1. reaction Rh(EtCp)(cod)* → Rh(cyclo[CCH2CH2CHCHCH2CH2CH])(EtCp)* + H* on Rh(211), cod: 1,5-cyclooctadiene: optB88-vdW//rev-vdW-DF2 (remark: the same calculation in rev-vdW-DF2 missed its lab check) activation barrier from the adsorbed reactant 0.55 eV, energy of the transition state relative to the gas-phase reactant -2.61 eV
2. *CH3N(CH3)CH2C(CH3)O → *CH3CCH2N(CH3)CH3 + *O on the Al/Ni-terminated NiAl(110) facet: rev-vdW-DF2 (remark: this method missed its lab check) activation barrier from the adsorbed reactant 0.59 eV, energy of the transition state relative to the gas-phase reactant -1.01 eV
3. reaction Ru(PhEt)(chd)* → Ru(PhEt)* + chd* on Ru(0001) precovered with 7.5 NH per nm², 1.59 nm² cell, PhEt: ethylbenzene, chd: 1,3-cyclohexadiene: r²SCAN+rVV10//rev-vdW-DF2 (remark: the same calculation in rev-vdW-DF2 missed its lab check on clean surfaces' barriers; DFT didn't follow the whole path) activation barrier from the adsorbed reactant 2.11 eV, energy of the transition state relative to the gas-phase reactant 0.89 eV
4. *CHCHO → *C2H2 + *O over Mo(110): RPBE//rev-vdW-DF2 activation barrier from the adsorbed reactant 0.13 eV
5. dissociation of adsorbed N(CH3)2 into CH3NCH2* and H* on Al-terminated θ-CuAl2(001): rev-vdW-DF2 (remark: this method missed its lab check; the barrier may be too low, as DFT didn't follow the whole path) activation barrier from the adsorbed reactant 0.96 eV
6. the reaction AlH(CH3)* → AlH* + CH3* on Al/Rh-terminated RhAl(110): rev-vdW-DF2 (remark: this method missed its lab check; a bond is so stretched that an adsorbate may be little more than its pieces; the barrier may be far too high, as the path may not begin at the reactant's lowest pose) activation barrier from the adsorbed reactant 1.35 eV
7. Ti(NH3)Br2* → TiBr2* + NH3* on N/Ti-terminated TiN(100): r²SCAN+rVV10//rev-vdW-DF2 (remark: the same calculation in rev-vdW-DF2 missed its lab check) activation barrier from the adsorbed reactant 0.12 eV
8. reaction CH3* → CH2* + H* on Al-terminated RuAl(100) precovered with 5.6 CH3 per nm², simulation cell of 1.07 nm² in the surface plane: r²SCAN+rVV10//rev-vdW-DF2 (remark: the same calculation in rev-vdW-DF2 missed its lab check on clean surfaces' barriers; the layer rearranges into a higher form than its reference, and a lower one may exist) activation barrier from the adsorbed reactant 1.70 eV
9. the reaction SiHI* → SiI* + H* on Si-terminated NiSi2(111): r²SCAN+rVV10//rev-vdW-DF2 (remark: the same calculation in rev-vdW-DF2 missed its lab check) activation barrier from the adsorbed reactant 0.33 eV
10. the reaction SiCl2N(CH3)2* → N(CH3)2* + SiCl2* on Si-terminated PtSi(011) (axes b < a < c): RPBE//rev-vdW-DF2 activation barrier from the adsorbed reactant 0.88 eV
11. splitting of chemisorbed Ta(CH3)Cl into adsorbed Ta(CH3) and a chlorine adatom on Si-terminated TaSi2(10-12): optB88-vdW//rev-vdW-DF2 (remark: the same calculation in rev-vdW-DF2 missed its lab check) activation barrier from the adsorbed reactant 0.68 eV
12. dissociation of CH3CCH2* into CH2CCH2* and H* on N-terminated ε-TaN(10-11): RPBE//rev-vdW-DF2 activation barrier from the adsorbed reactant 0.37 eV
13. the reaction CHC* → C2* + H* on Al/Sc-terminated Al3Sc(111): RPBE//rev-vdW-DF2 (remark: the surface itself rearranges) activation barrier from the adsorbed reactant 0.99 eV
14. H loss from CH3CH* to give CH3C* and H* on the Si-terminated (210) facet of TiSi (axis convention b < c < a): RPBE//rev-vdW-DF2 activation barrier from the adsorbed reactant 0.98 eV
15. reaction Ir(acac)(CO)2* → Ir(CO)2* + acac* on Ir(111) precovered with 1.2 acac per nm², 1.61 nm² cell, acac: acetylacetonate: r²SCAN+rVV10//rev-vdW-DF2 (remark: the same calculation in rev-vdW-DF2 missed its lab check on clean surfaces' barriers; the saddle has no imaginary mode on a rigid slab; DFT didn't follow the whole path) activation barrier from the adsorbed reactant 0.98 eV, energy of the transition state relative to the gas-phase reactant -2.34 eV, energy of the transition state less that on the clean surface, both relative to the gas 0.05 eV
16. decomposition of adsorbed SiHI to adsorbed SiH and adsorbed I on the silicon-terminated (10-11) face of hexagonal MoSi2: RPBE//rev-vdW-DF2 (remark: the surface itself rearranges) activation barrier from the adsorbed reactant 0.28 eV
17. splitting of chemisorbed SiHCl2 into adsorbed SiHCl and a chlorine adatom on Si-terminated NbSi2(10-12): optB88-vdW//rev-vdW-DF2 (remark: the same calculation in rev-vdW-DF2 missed its lab check) activation barrier from the adsorbed reactant 0.22 eV
18. cyclo[C(CHCH2)CHCHCHCH]* → cyclo[C(CHCH)CHCHCHCH]* + H* on Al/Co-terminated CoAl(110): rev-vdW-DF2 (remark: this method missed its lab check) activation barrier from the adsorbed reactant 0.35 eV
19. the reaction CH3NCHC* → CH2NCHC* + H* on Co/Si-terminated CoSi(100): r²SCAN+rVV10//rev-vdW-DF2 (remark: the same calculation in rev-vdW-DF2 missed its lab check; the slab's lower magnetic state isn't used) activation barrier from the adsorbed reactant 1.40 eV
20. the reaction CH3C(C)NC(CH3)NC(CH2)CH2* → CH3C(N)NC(CH2)CH2* + CH3CC* on Cu(111): rev-vdW-DF2 (remark: this method missed its lab check) activation barrier from the adsorbed reactant 1.01 eV
21. *NH2 → *NH + *H on the Ni/Si-terminated NiSi(111) facet: r²SCAN+rVV10//rev-vdW-DF2 (remark: the same calculation in rev-vdW-DF2 missed its lab check) activation barrier from the adsorbed reactant 0.93 eV
22. step SiCl2N(C(CH3)(NCH(CH3)2))(CH(CH3)2)(ad) → MeC(NiPr)2(ad) + SiCl2(ad) at the Ni-terminated (100) face of δ-phase Ni2Si (axis convention b < a < c), iPr-amd: N,N'-diisopropylacetamidinate: RPBE//rev-vdW-DF2 activation barrier from the adsorbed reactant 0.54 eV
23. the reaction CHCHCHCHC* → CHCHCHC* + CH* on Al/Ir-terminated IrAl(110): RPBE//rev-vdW-DF2 activation barrier from the adsorbed reactant 1.12 eV
24. surface step SiFCH3(ads) → CH3(ads) + SiF(ads) on CsCl-structured RuSi(110) with mixed Ru/Si termination: rev-vdW-DF2 (remark: this method missed its lab check) activation barrier from the adsorbed reactant 1.17 eV
25. reaction CH3CH(CH3)NC(CH3)(O)NCH(CH3)CH3* → iPr-amd* + O* on Co(0001), iPr-amd: N,N'-diisopropylacetamidinate: rev-vdW-DF2 (remark: this method missed its lab check) activation barrier from the adsorbed reactant 0.17 eV
26. dissociation of adsorbed CHNH into adsorbed CH and NH on the Si-terminated CoSi2(111) surface: r²SCAN+rVV10//rev-vdW-DF2 (remark: the same calculation in rev-vdW-DF2 missed its lab check) activation barrier from the adsorbed reactant 1.57 eV